- AlH₃ surface species on a Ni₂Al₃(101̄1) slab with aluminum termination: rev-vdW-DF2 nearest-neighbor distance from adsorbate Al to surface Al 2.58 Å, minimum bond length from adsorbed-species aluminum to surface nickel 2.84 Å, minimum bond length from adsorbed-species hydrogen to surface aluminum 1.71 Å, max. Al-H bond length (adsorbate) 1.86 Å
- AlN, substitutional vanadium on the aluminum site, charge -1, spin 3/2, about C1 symmetry, nucleus: Al with 4 N at 1.85 to 1.91 Å, 3.03 Å from the atom with the most spin, mean of 2 alike: DD-PBE0 on HSE06 geometries (remark: the isotropic part lacks core polarization) ²⁷Al isotropic hyperfine coupling constant 5.14 MHz, ²⁷Al anisotropic hyperfine constant b (A∥ = a + 2b) 0.65 MHz
- β-ZrF₄(100) decorated with a single ZrF₄ unit, reaction Zr(CH3COO)2* + 2 F* → ZrF2(CH3COO)2(g) at the added Zr atom (originally bonded to 6 F), 1.54 nm² cell: RPBE//r²SCAN+rVV10 (remark: not checked against measurements) etch product desorption energy 0.04 eV
- bare Ru(0001) surface, surface Ru atom (bonded to 9 Ru, and to N of the adsorbate; 0.1 Å above the adsorbate-free surface's top heavy atom; one of 4 alike) beside intact adsorbed Mo(NtBu)2(NMe2)2, coverage 0.63 per nm²: r²SCAN on r²SCAN+rVV10 geometries (remark: partly dissociated, with a bond stretched by over 18%) initial-state Bader charge of Ru (no core hole) 0.14 e, Bader charge on Ru in the core-hole state, including the charge of the hole -0.15 e, highest minus lowest initial-state Ru 3d5/2 core-level shift (CLS) among like atoms 0.10 eV
- interstitial C near the interface of Al2O3 on 4H-SiC(0001), 3.1 Å into the amorphous Al2O3 from interface 1, the Si face, (0001), of 4H-SiC against Al2O3, bonded to 1 Al + 2 O at charge +2, bonded to 4 Al at charge -4: HISS (remark: one site in one model; includes a wider rearrangement of the stack; the defect moves or rebonds away from this site; its depth differs with its charge; the same calculation in HSE06 missed its lab check) thermodynamic transition level ε(0/-3) relative to the 4H-SiC valence band maximum 2.03 eV
- BCl₃ adsorbed on Ge(110)-(1×1)-H with monolayer H termination of the top Ge atoms, coverage 0.74 per nm², intact: r²SCAN+rVV10 (remark: not checked against measurements) adsorption energy E_ads (negative = exothermic) -0.28 eV
- elementary step N₂H₄* → 2 NH₂* over Ir(111) in the presence of 3.1 coadsorbed acac ligands per nm², 1.61 nm² cell, acac: acetylacetonate: rev-vdW-DF2 (remark: not checked against measurements; the layer rearranges into a higher form than its reference, and a lower one may exist; the layer rearranges into a lower form than its reference; the layer has a lower arrangement that the search missed; the search may have missed a lower arrangement of the layer) energy change of the surface reaction, each species adsorbed on its own 0.24 eV
- C [Fd-3m], Sn on C's site next to a vacancy of C, in its lowest form at each charge: DD-r²SCAN (-/2-) level relative to the valence band maximum 3.23 eV, linear pressure coefficient of ε(-1/-2) − E_VBM 4 meV/GPa, pressure coefficient of the (-1/-2) transition level relative to the conduction band, as depth below the CBM 2 meV/GPa
- amorphous GaZnO_x (Ga/Zn = 1/1), Zn atom (bonded to 4 O; 2.42 Å from the defect) at an O vacancy with one H 2.2 Å away (charge -1; as H on metal; the missing O was bonded to 1 Ga and 3 Zn; the metals nearest to the vacant site are Ga at 1.5 Å, Zn at 1.7 Å, Zn at 1.8 Å, Zn at 2.0 Å and Ga at 3.3 Å): DFT-r2SCAN (remark: not checked against measurements; a learned potential made the glass; metals trap two of the electrons; without the cell's charged background, about 0.2 eV higher per unit of positive charge; with the core hole its sign may differ) Zn 1s binding energy shift without final-state effects, relative to the Zn average in the defect-free film 0.23 eV, initial-state chemical shift of the Zn 1s XPS binding energy from the same atom's defect-free value -0.08 eV
- rutile SnO₂ [P4₂/mnm], substitutional platinum on the tin site (PtSn), charge +1, spin 1/2, about D2h symmetry, nucleus: Pt with 6 O at 1.94 to 2.00 Å, part of the defect and with the most spin: PBEsol on HSE06 geometries (remark: transition-metal guests' couplings missed their lab check; the orbital term is left out, and may be large) anisotropic ¹⁹⁵Pt hyperfine coupling constant b (A∥ = a + 2b) -178 MHz
- Si–O bond scission by water in the aqueous phase for silicon oxynitride modeled as the Si(OH)₃-OSi(NH₂)₃ cluster, 3 further explicit waters, in pure water, associative path: PBE0-D3(BJ)/SMD//B3LYP-D4 (remark: this method missed its lab check) ΔG‡(25 °C, largest rise from reactants or any earlier minimum) 75.3 kJ mol⁻¹, log10(k_Eyring/s⁻¹) per bond at 25 °C in pure water -0.4
- amorphous-phase AlF₃, top Al atom (originally bonded to 5 F) carrying 2 py (py = pyridine), 1.39 nm² cell: r²SCAN+rVV10 (remark: a state may be metastable; one site of one small amorphous model) Bader partial charge on the aluminum atom 2.62 e, sum of the Bader charges of the ligands 0.14 e, outward relaxation of the Al atom 0.04 Å, d_min(Al–surface) 1.77 Å, Nb(Al–surface), remaining 4
- Si [Fd3̄m], Hf interstitial at the 30° Shockley partial dislocation, Burgers vector 1/6⟨112⟩, line along ⟨110⟩, glide plane (111), core structure: glide set, with its core atoms paired along the line, one defect per 15.4 Å of line: HSE06 on r²SCAN geometries (remark: the same calculation in r2SCAN missed its lab check) defect–dislocation binding energy for q = +1, positive for attraction 0.59 eV, defect–dislocation binding energy for q = +2, positive for attraction 0.73 eV, defect–dislocation binding energy for q = 0, positive for attraction 0.85 eV
- a-SiO₂ (4.1 OH/nm²), etch step (*O)Si(OH)3 + H2O(g) + H2O(g) → *OH + H2O(g) + Si(OH)4(g) (H2O breaking the last Si-O back bond, with a second H2O as the proton's relay; once the site has reacted with 2 H2O), at the Si that starts bonded to O at 1.62, O at 1.63, O at 1.63 and O at 1.63 Å, whose 1.63 Å bond breaks, 1.45 nm² cell: r²SCAN+rVV10 (remark: not checked against measurements; one patch of a glass that a learned potential made; one site of one small amorphous model; the surface is metastable, as it has a lower form) ΔE_ads of the co-adsorbed reactant pair (negative if favorable) -1.48 eV, energy of the separated products relative to the separated reactants 0.79 eV, reaction energy before product desorption (relative to isolated reactants) -0.98 eV, E(both gaseous products desorbed) − E(both adsorbed) 1.78 eV
- amorphous In-Ga oxide (In:Ga = 3:1), O atom (of a hydroxyl; neighbours Ga at 2.04 Å (which has 5 O), In at 2.17 Å (5 O), In at 2.49 Å (5 O); H at 1.002 Å; 1.0 Å from the defect) at an O vacancy holding two H (charge +2; as one H on metal and a hydroxyl; the missing O was bonded to 3 In and 1 Ga; nearest metals Ga at 2.0 Å, In at 2.1 Å, In at 2.2 Å, In at 2.4 Å and In at 3.6 Å): DFT-r2SCAN (remark: not checked against measurements; a learned potential made the glass; without the cell's charged background, about 0.2 eV higher per unit of positive charge; with the core hole its sign may differ) O 1s binding energy shift without final-state effects, relative to the O average in the defect-free film 0.70 eV, initial-state chemical shift of the O 1s XPS binding energy from the same atom's defect-free value 0.88 eV
- HfO₂(1̄11) (monoclinic, hydroxylated, terminal OH 2.3/nm², bridging OH 2.3/nm²), band of the bend of OH bonded to two Hf (the 2nd highest in wavenumber of 7 such; one mode per cell) at the reacting site before the step O-H* + O-Hf(OH)3* → (O)2Hf(OH)2* + H2O (earlier: HfCl4 binds at O-H and loses Cl as HCl, then H2O replaces the grafted group's Cl with OH, releasing HCl (three times)), 1.3 nm² cell: r²SCAN+rVV10 (remark: such values missed their lab check in r2SCAN+rVV10) ω_harm 961 cm-1, ω_harm (D in place of H) 693 cm-1